Relaxed structures from a DFT study of Cr on Si's site at the perfect 60° dislocation in Si (Fd-3m)

They can include metastable forms and reference structures, such as a clean host or a free molecule. Learned potentials proposed many of the starting structures, and made any amorphous part.

The defect in the dipole's cell (CrSi575, charge -1, net moment 3 μB), relaxed in r2SCAN:
576
Lattice="18.2425 -18.9558 -1.0481 21.6862 18.9558 0.6063 0 0 15.3992" pbc="T T T"
Si 17.63 -2.762 -0.057
Si 23.823 -0.421 -0.13
Si 25.951 0.432 -0.106
Si 19.815 -16.198 -0.008
Si 15.401 -15.436 0.009
Si 22.099 -15.394 0.012
Si 15.478 -3.599 0.005
Si 22.108 -3.568 -0.021
Si 24.317 -2.754 0.008
Si 15.616 -13.089 0.108
Si 22.271 -13.028 0.064
Si 17.827 -12.256 0.071
Si 24.545 -12.265 0.11
Si 17.88 -9.896 0.095
Si 24.594 -9.872 0.11
Si 20.093 -9.089 0.077
Si 13.494 -6.839 0.136
Si 20.044 -6.726 0.051
Si 26.846 -6.651 0.135
Si 15.637 -5.954 0.081
Si 22.257 -5.932 0.055
Si 11.292 -3.18 0.139
Si 13.529 -9.159 0.161
Si 26.85 -9.075 0.174
Si 29.096 -5.76 0.201
Si 29.102 -3.305 0.159
Si 11.328 -9.894 0.324
Si 31.536 -2.628 0.35
Si 10.889 -0.93 0.328
Si 9.121 -6.147 0.468
Si 38.789 -0.429 0.499
Si 32.241 -0.32 0.453
Si 34.501 0.395 0.512
Si 6.906 -6.792 0.586
Si 9.136 -3.859 0.579
Si 34.83 2.747 0.633
Si 4.976 -2.736 0.748
Si 30.728 3.814 0.843
Si 33.002 6.754 0.856
Si 5.423 -0.401 0.962
Si 7.7 0.317 1.034
Si 1.133 0.418 0.961
Si 30.787 6.103 0.968
Si 8.397 2.624 1.132
Si 28.593 9.854 1.113
Si 10.846 3.291 1.347
Si 10.844 5.743 1.302
Si 26.466 6.749 1.272
Si 13.088 9.056 1.323
Si 26.408 9.084 1.272
Si 24.294 13.073 1.339
Si 29.055 0.849 1.418
Si 28.599 3.103 1.356
Si 17.684 5.909 1.443
Si 24.303 5.926 1.408
Si 13.098 6.631 1.368
Si 19.895 6.707 1.441
Si 19.838 9.07 1.404
Si 15.343 9.856 1.38
Si 22.048 9.878 1.377
Si 22.09 12.238 1.392
Si 15.388 12.251 1.374
Si 17.659 13.016 1.412
Si 24.444 15.425 1.41
Si 15.635 2.724 1.505
Si 17.846 3.544 1.529
Si 24.446 3.576 1.534
Si 17.824 15.383 1.455
Si 20.105 16.186 1.467
Si 22.305 2.74 1.577
Si 13.979 -0.458 1.676
Si 16.12 0.386 1.673
Si 20.536 -0.419 1.751
Si 22.709 0.399 1.774
Si 16.477 -16.237 1.917
Si 18.726 -15.398 1.915
Si 18.756 -3.571 1.886
Si 14.376 -2.809 1.925
Si 20.941 -2.766 1.881
Si 27.146 -0.328 1.858
Si 18.92 -13.041 1.985
Si 14.572 -12.266 2.048
Si 21.16 -12.237 1.988
Si 21.214 -9.871 2.002
Si 16.791 -9.1 2.027
Si 23.453 -9.084 2.025
Si 16.734 -6.747 2.007
Si 23.416 -6.706 1.993
Si 18.919 -5.931 1.968
Si 25.651 -5.895 2.037
Si 12.361 -3.906 2.042
Si 25.54 -3.515 1.965
Si 27.78 -2.632 2.029
Si 14.607 -9.929 2.081
Si 27.975 -9.923 2.118
Si 30.23 -6.625 2.146
Si 12.432 -6.189 2.113
Si 32.518 -5.884 2.246
Si 10.232 -9.163 2.288
Si 32.641 -3.497 2.278
Si 34.983 -2.762 2.34
Si 31.233 0.68 2.326
Si 10.225 -6.862 2.354
Si 35.51 -0.433 2.428
Si 37.768 0.377 2.444
Si 5.86 -5.96 2.534
Si 8.118 -2.948 2.539
Si 5.929 -3.631 2.637
Si 33.951 3.611 2.635
Si 31.752 2.936 2.697
Si 34.052 5.94 2.748
Si 10.843 -0.893 2.774
Si 2.178 -0.391 2.888
Si 4.463 0.417 2.928
Si 29.709 6.826 2.946
Si 8.562 -0.664 2.953
Si 4.945 2.751 2.986
Si 29.693 9.13 3.014
Si 7.293 3.472 3.057
Si 7.418 5.861 3.092
Si 27.543 6.051 3.223
Si 9.708 6.599 3.202
Si 11.963 9.898 3.23
Si 25.317 9.918 3.192
Si 25.343 12.251 3.238
Si 12.159 2.625 3.33
Si 14.292 5.874 3.316
Si 23.198 6.729 3.326
Si 16.484 9.066 3.315
Si 23.139 9.082 3.295
Si 18.722 9.855 3.33
Si 18.768 12.223 3.334
Si 21.006 13.028 3.328
Si 14.412 3.492 3.399
Si 27.626 3.732 3.362
Si 21.015 5.914 3.374
Si 16.528 6.686 3.356
Si 21.178 15.389 3.383
Si 23.416 16.229 3.361
Si 12.692 0.305 3.505
Si 18.997 2.746 3.486
Si 25.55 2.793 3.474
Si 21.176 3.556 3.478
Si 17.224 -0.424 3.644
Si 19.387 0.399 3.647
Si 23.901 -0.399 3.731
Si 19.799 -16.193 3.838
Si 22.108 -3.559 3.829
Si 17.636 -2.767 3.802
Si 26.056 0.479 3.759
Si 15.473 -15.437 3.876
Si 22.086 -15.387 3.858
Si 22.266 -13.025 3.913
Si 17.839 -12.253 3.923
Si 17.887 -9.892 3.946
Si 20.098 -9.085 3.926
Si 20.048 -6.721 3.898
Si 15.639 -5.956 3.938
Si 22.261 -5.925 3.904
Si 15.488 -3.601 3.852
Si 11.219 -2.995 3.852
Si 24.322 -2.745 3.86
Si 15.631 -13.081 3.953
Si 24.541 -12.264 3.958
Si 24.591 -9.873 3.959
Si 13.543 -9.182 4.04
Si 26.848 -9.078 4.023
Si 13.51 -6.871 4.041
Si 26.84 -6.655 3.983
Si 29.092 -5.77 4.045
Si 29.086 -3.322 4
Si 11.337 -9.905 4.178
Si 31.515 -2.655 4.194
Si 32.112 -0.33 4.243
Si 9.134 -6.09 4.307
Si 34.436 0.397 4.332
Si 6.918 -6.746 4.43
Si 9.131 -3.791 4.405
Si 38.804 -0.432 4.358
Si 34.937 2.727 4.522
Si 5.001 -2.737 4.609
Si 30.807 3.784 4.703
Si 33.017 6.742 4.711
Si 5.521 -0.412 4.85
Si 1.123 0.423 4.809
Si 30.804 6.083 4.827
Si 7.868 0.296 4.969
Si 8.427 2.631 4.991
Si 28.598 9.901 4.961
Si 26.421 6.878 5.105
Si 26.391 9.185 5.111
Si 10.858 3.298 5.204
Si 10.849 5.748 5.156
Si 13.101 6.633 5.22
Si 13.09 9.056 5.174
Si 15.345 9.855 5.231
Si 22.052 9.878 5.229
Si 15.391 12.246 5.226
Si 22.093 12.239 5.244
Si 24.302 13.067 5.189
Si 28.732 2.974 5.273
Si 17.686 5.906 5.299
Si 24.301 5.949 5.252
Si 19.899 6.705 5.298
Si 19.841 9.07 5.258
Si 17.661 13.012 5.262
Si 17.829 15.377 5.306
Si 24.46 15.423 5.267
Si 20.105 16.185 5.317
Si 15.633 2.727 5.365
Si 22.307 2.755 5.421
Si 17.855 3.541 5.4
Si 24.448 3.595 5.381
Si 13.85 -0.498 5.503
Si 16.02 0.379 5.514
Si 20.549 -0.414 5.587
Si 22.708 0.411 5.597
Si 18.764 -3.57 5.741
Si 20.947 -2.761 5.734
Si 27.245 -0.327 5.722
Si 16.501 -16.238 5.798
Si 18.742 -15.401 5.785
Si 18.922 -13.041 5.842
Si 21.162 -12.237 5.843
Si 23.416 -6.704 5.844
Si 18.93 -5.928 5.82
Si 12.292 -3.731 5.807
Si 25.544 -3.51 5.815
Si 14.381 -2.807 5.765
Si 14.599 -12.276 5.905
Si 14.631 -9.949 5.941
Si 21.214 -9.87 5.855
Si 16.802 -9.094 5.879
Si 23.454 -9.083 5.877
Si 16.747 -6.739 5.859
Si 12.388 -6.057 5.93
Si 25.652 -5.892 5.888
Si 27.792 -2.645 5.878
Si 27.975 -9.919 5.968
Si 30.231 -6.621 5.996
Si 10.244 -9.135 6.125
Si 32.518 -5.882 6.095
Si 32.644 -3.495 6.125
Si 10.221 -6.833 6.193
Si 34.984 -2.764 6.187
Si 31.381 0.647 6.227
Si 35.48 -0.431 6.253
Si 37.756 0.38 6.284
Si 5.876 -5.939 6.39
Si 8.18 -2.94 6.414
Si 29.099 0.89 6.391
Si 5.972 -3.61 6.501
Si 31.845 2.937 6.549
Si 34.026 3.622 6.493
Si 34.079 5.95 6.603
Si 2.158 -0.391 6.722
Si 4.423 0.426 6.74
Si 4.938 2.756 6.826
Si 29.719 6.864 6.778
Si 8.764 -0.715 6.91
Si 7.289 3.486 6.897
Si 7.416 5.87 6.938
Si 29.704 9.164 6.851
Si 27.585 3.917 7.044
Si 27.514 6.197 7.019
Si 9.706 6.605 7.051
Si 11.963 9.901 7.079
Si 25.322 9.939 7.066
Si 25.354 12.271 7.101
Si 12.156 2.596 7.187
Si 14.288 5.867 7.168
Si 21.032 5.918 7.232
Si 16.524 6.684 7.208
Si 23.215 6.734 7.185
Si 16.482 9.063 7.166
Si 23.148 9.09 7.151
Si 18.719 9.855 7.181
Si 18.766 12.222 7.186
Si 21.003 13.027 7.178
Si 21.171 15.387 7.232
Si 23.405 16.226 7.205
Si 25.594 2.802 7.293
Si 14.401 3.483 7.252
Si 12.756 0.282 7.431
Si 19.047 2.755 7.355
Si 21.247 3.563 7.362
Si 17.236 -0.411 7.467
Si 19.418 0.406 7.489
Si 17.635 -2.755 7.648
Si 23.838 -0.395 7.556
Si 25.976 0.448 7.553
Si 19.814 -16.199 7.702
Si 22.098 -15.395 7.717
Si 15.483 -3.59 7.708
Si 22.114 -3.554 7.68
Si 24.324 -2.734 7.707
Si 15.468 -15.439 7.752
Si 15.632 -13.087 7.82
Si 22.271 -13.028 7.767
Si 17.839 -12.251 7.779
Si 24.545 -12.265 7.812
Si 17.887 -9.891 7.8
Si 24.594 -9.872 7.812
Si 20.099 -9.082 7.78
Si 13.502 -6.826 7.836
Si 20.05 -6.718 7.753
Si 26.845 -6.647 7.834
Si 15.645 -5.944 7.783
Si 22.263 -5.92 7.757
Si 11.296 -3.17 7.839
Si 13.545 -9.145 7.86
Si 26.85 -9.074 7.875
Si 29.098 -5.762 7.897
Si 29.104 -3.308 7.852
Si 11.345 -9.871 8.02
Si 31.541 -2.642 8.047
Si 10.889 -0.922 8.028
Si 32.23 -0.335 8.148
Si 9.128 -6.13 8.169
Si 38.79 -0.429 8.214
Si 34.502 0.388 8.21
Si 6.909 -6.758 8.285
Si 9.14 -3.845 8.279
Si 4.977 -2.736 8.447
Si 34.93 2.726 8.407
Si 30.846 3.851 8.487
Si 33.031 6.778 8.549
Si 5.422 -0.402 8.661
Si 7.699 0.316 8.733
Si 1.134 0.415 8.669
Si 30.817 6.14 8.662
Si 29.056 0.944 8.84
Si 8.393 2.624 8.83
Si 28.6 9.896 8.811
Si 28.684 3.207 8.911
Si 10.84 3.291 9.045
Si 10.842 5.743 9.001
Si 26.445 6.867 8.984
Si 13.088 9.056 9.023
Si 26.4 9.176 8.982
Si 24.296 13.073 9.045
Si 17.687 5.912 9.146
Si 24.328 5.948 9.114
Si 13.096 6.631 9.068
Si 19.899 6.71 9.145
Si 19.84 9.072 9.106
Si 15.344 9.855 9.081
Si 22.05 9.881 9.08
Si 15.389 12.248 9.077
Si 22.091 12.24 9.093
Si 17.66 13.015 9.114
Si 24.444 15.425 9.112
Si 15.638 2.728 9.21
Si 17.85 3.547 9.238
Si 17.826 15.382 9.162
Si 20.106 16.187 9.171
Si 22.435 2.773 9.315
Si 24.625 3.609 9.277
Si 13.981 -0.451 9.38
Si 16.121 0.391 9.378
Si 20.582 -0.394 9.461
Si 27.221 -0.277 9.488
Si 22.773 0.425 9.49
Si 18.742 -15.398 9.639
Si 18.77 -3.556 9.589
Si 14.381 -2.8 9.627
Si 20.959 -2.746 9.585
Si 16.501 -16.241 9.662
Si 18.926 -13.038 9.693
Si 21.165 -12.232 9.692
Si 21.22 -9.864 9.705
Si 16.792 -9.095 9.73
Si 23.459 -9.073 9.726
Si 16.74 -6.74 9.709
Si 23.427 -6.691 9.693
Si 18.926 -5.919 9.67
Si 25.662 -5.874 9.736
Si 12.367 -3.893 9.743
Si 25.562 -3.484 9.661
Si 27.804 -2.6 9.715
Si 14.568 -12.265 9.751
Si 14.606 -9.928 9.784
Si 27.975 -9.922 9.818
Si 30.23 -6.625 9.846
Si 12.443 -6.173 9.813
Si 32.516 -5.885 9.948
Si 10.255 -9.128 9.983
Si 32.637 -3.499 9.983
Si 34.978 -2.764 10.045
Si 31.168 0.719 9.955
Si 10.239 -6.834 10.056
Si 35.481 -0.432 10.144
Si 5.86 -5.953 10.241
Si 8.118 -2.945 10.242
Si 37.752 0.378 10.154
Si 5.928 -3.626 10.34
Si 33.922 3.614 10.344
Si 31.703 2.955 10.404
Si 34.045 5.939 10.449
Si 10.841 -0.892 10.475
Si 2.182 -0.394 10.593
Si 4.466 0.415 10.631
Si 29.752 6.917 10.631
Si 8.561 -0.662 10.654
Si 4.947 2.749 10.689
Si 29.717 9.202 10.708
Si 7.294 3.471 10.758
Si 7.419 5.861 10.793
Si 27.577 6.193 10.893
Si 9.708 6.6 10.902
Si 11.962 9.899 10.929
Si 25.317 9.93 10.925
Si 12.153 2.626 11.027
Si 28.005 3.943 10.978
Si 14.29 5.874 11.015
Si 23.208 6.73 11.034
Si 16.483 9.066 11.016
Si 23.142 9.084 10.997
Si 18.721 9.856 11.03
Si 18.769 12.223 11.036
Si 25.342 12.261 10.955
Si 21.006 13.028 11.029
Si 14.404 3.493 11.095
Si 21.024 5.917 11.076
Si 16.526 6.688 11.056
Si 21.179 15.388 11.085
Si 23.418 16.226 11.066
Si 12.689 0.306 11.205
Si 19.025 2.749 11.18
Si 21.215 3.56 11.175
Si 17.234 -0.423 11.343
Si 19.402 0.401 11.346
Si 25.852 2.896 11.264
Si 24.014 -0.33 11.446
Si 19.815 -16.195 11.55
Si 22.142 -3.521 11.529
Si 17.636 -2.769 11.502
Si 26.225 0.541 11.459
Si 15.429 -15.435 11.59
Si 22.096 -15.387 11.564
Si 22.271 -13.023 11.615
Si 17.834 -12.25 11.624
Si 17.889 -9.887 11.647
Si 20.103 -9.073 11.627
Si 20.062 -6.704 11.598
Si 15.63 -5.967 11.638
Si 22.279 -5.898 11.604
Si 15.486 -3.608 11.552
Si 11.217 -2.994 11.554
Si 24.37 -2.699 11.563
Si 15.62 -13.081 11.657
Si 24.544 -12.261 11.658
Si 24.594 -9.87 11.659
Si 13.513 -9.209 11.739
Si 26.849 -9.074 11.723
Si 13.498 -6.891 11.741
Si 26.842 -6.65 11.683
Si 29.091 -5.766 11.743
Si 29.093 -3.317 11.689
Si 11.298 -9.946 11.873
Si 31.5 -2.643 11.887
Si 32.007 -0.298 11.921
Si 9.133 -6.089 12.01
Si 34.364 0.41 12.028
Si 6.918 -6.745 12.136
Si 9.13 -3.791 12.107
Si 38.799 -0.435 12.06
Si 34.87 2.739 12.244
Si 30.334 3.692 12.215
Si 5.002 -2.739 12.314
Si 32.951 6.686 12.401
Si 1.121 0.423 12.51
Si 30.723 5.992 12.5
Si 5.525 -0.415 12.553
Si 7.87 0.295 12.671
Si 8.429 2.63 12.692
Si 28.602 9.903 12.669
Cr 28.134 2.229 12.76
Si 26.455 6.838 12.848
Si 26.406 9.155 12.828
Si 10.857 3.298 12.904
Si 10.848 5.748 12.855
Si 13.099 6.634 12.919
Si 13.089 9.058 12.874
Si 15.343 9.856 12.932
Si 22.05 9.877 12.93
Si 15.389 12.247 12.928
Si 22.093 12.238 12.945
Si 24.302 13.066 12.904
Si 17.683 5.905 12.994
Si 24.318 5.947 12.954
Si 19.896 6.704 12.995
Si 19.839 9.069 12.957
Si 17.659 13.011 12.963
Si 17.826 15.375 13.009
Si 24.461 15.422 12.974
Si 20.103 16.183 13.018
Si 15.625 2.723 13.053
Si 22.361 2.762 13.103
Si 17.846 3.538 13.08
Si 24.523 3.598 13.091
Si 13.846 -0.504 13.199
Si 16.016 0.374 13.207
Si 20.577 -0.407 13.278
Si 22.746 0.42 13.295
Si 18.769 -3.568 13.438
Si 20.955 -2.756 13.431
Si 16.487 -16.236 13.49
Si 18.734 -15.4 13.48
Si 18.921 -13.041 13.539
Si 21.161 -12.235 13.541
Si 23.423 -6.698 13.543
Si 18.929 -5.928 13.518
Si 12.286 -3.743 13.506
Si 25.563 -3.498 13.519
Si 14.374 -2.815 13.463
Si 27.301 -0.309 13.505
Si 14.566 -12.287 13.599
Si 14.613 -9.959 13.639
Si 21.216 -9.867 13.553
Si 16.789 -9.1 13.576
Si 23.456 -9.079 13.574
Si 16.744 -6.744 13.557
Si 12.378 -6.072 13.63
Si 25.659 -5.885 13.59
Si 27.817 -2.638 13.574
Si 27.976 -9.917 13.667
Si 30.228 -6.616 13.697
Si 10.223 -9.165 13.826
Si 32.514 -5.873 13.793
Si 32.634 -3.481 13.822
Si 10.211 -6.857 13.892
Si 34.977 -2.759 13.883
Si 35.449 -0.422 13.938
Si 37.736 0.381 13.975
Si 31.329 0.65 13.952
Si 5.876 -5.948 14.098
Si 8.178 -2.943 14.117
Si 33.79 3.632 14.136
Si 5.972 -3.617 14.206
Si 31.518 2.97 14.156
Si 34.035 5.94 14.297
Si 2.16 -0.39 14.419
Si 4.426 0.427 14.439
Si 29.109 0.807 14.468
Si 4.948 2.755 14.528
Si 29.686 6.805 14.471
Si 29.688 9.114 14.55
Si 8.764 -0.719 14.613
Si 7.295 3.486 14.598
Si 7.419 5.871 14.638
Si 27.672 3.645 14.715
Si 27.536 5.978 14.713
Si 9.709 6.606 14.751
Si 23.147 9.084 14.847
Si 11.963 9.905 14.779
Si 25.331 9.912 14.777
Si 25.358 12.251 14.808
Si 12.156 2.592 14.885
Si 14.401 3.481 14.947
Si 14.287 5.866 14.866
Si 21.026 5.914 14.924
Si 16.522 6.682 14.905
Si 23.21 6.73 14.882
Si 16.48 9.061 14.864
Si 18.717 9.853 14.879
Si 18.765 12.22 14.885
Si 21.001 13.024 14.877
Si 21.171 15.384 14.931
Si 23.403 16.229 14.905
Si 19.022 2.748 15.024
Si 25.574 2.785 15.043
Si 21.212 3.555 15.016
Si 12.754 0.277 15.128
Si 17.23 -0.419 15.155
Si 19.409 0.399 15.171
